Ag6GaSn (P4/mmm), Pd substituting for Ag (next to 8 Ag and 4 Ga), 1 in 24 by PBEsol (remark: doubtful) -> substitution energy -0.59 eV
γ2-Mn5Al8 (No. 160), substitutional indium on the aluminum site (next to 8 Al and 3 Mn), 1-in-16 replacement by HSEsol -> density of states within about 0.4 eV of the Fermi level 0.363 states/eV per atom, spin polarisation near the Fermi level -21.40 %, net spin moment of the cell 34.59 μB, largest spin moment on one atom 3.983 μB
InGa2AlP4 (Pmm2) by PBEsol -> lattice constant a 3.921 Å, lattice constant b 3.926 Å, lattice constant c 11.14 Å
Ba3Sr3Sn2Te8 (No. 6) by LDA (remark: doubtful: it includes the strain energy of another functional's geometry) -> energy of mixing from Ba3SnTe4 and Sr3SnTe4 in the Pmm2 structure 16.71 meV/atom
Mn5Ir (No. 189) by PBEsol -> lattice constant a 4.361 Å, lattice constant c 3.997 Å, density 11.78 g/cm³, mean distance to the nearest neighbour 2.465 Å, shortest distance between two atoms 2.458 Å
Zr2TiO6 (P42/mnm), (001) surface, 14.1 Å film by OFR2 -> electron affinity 1.77 eV
Pt3SeS3Te2 (No. 156), neutral interstitial lithium atom, 36-atom supercell, elemental reference states by HSE06+D3(BJ) (remark: doubtful: it includes the strain energy of another functional's geometry) -> formation energy -1.27 eV
Sr2ZnNAs (No. 11) by PET-MAD-S 1.6 (machine-learned potential) -> shear modulus (Hill average) 34.24 GPa, Young's modulus (Hill average) 84.69 GPa, Poisson's ratio (Hill average) 0.237, longitudinal speed of sound in a polycrystal 4.528 km/s, transverse speed of sound in a polycrystal 2.659 km/s, elastic Debye temperature 310.4 K
VMo (No. 227) by PBEsol -> formation energy -0.11 eV/atom
Ga2NP (No. 26), (110) surface, 15.2 Å thick film by PET-OMAD-S (machine-learned potential) -> surface energy 0.74 J/m2
MgY3Ag4 (No. 123), substitutional copper on the silver site, 1-in-16 replacement by PBEsol -> substitution energy 0.34 eV
Sn3P4 (R-3m), (11-20) surface, 4.1 Å film by PET-MAD-S 1.6 (machine-learned potential) -> surface energy 0.43 J/m2
Fe2Co3Pt (P4/mmm), neutral Co vacancy (14-fold site), 24-atom cell, from the pure elements by PBEsol -> formation energy 1.78 eV
Ga2PAs (No. 11), (010) surface, 5.9 Å thick film by PBEsol -> electron affinity 4.76 eV
TaCo2 (No. 227), substitutional rhenium on the tantalum site, 1-in-8 replacement by PBEsol -> density of states within about 0.4 eV of the Fermi level 1.429 states/eV per atom, spin polarisation near the Fermi level -10.96 %, largest spin moment on one atom 0.323 μB
ScCo2NiC (P4/mmm), neutral Ni vacancy, 30-atom cell, from the pure elements by SevenNet-l3i5 (machine-learned potential) -> formation energy 0.86 eV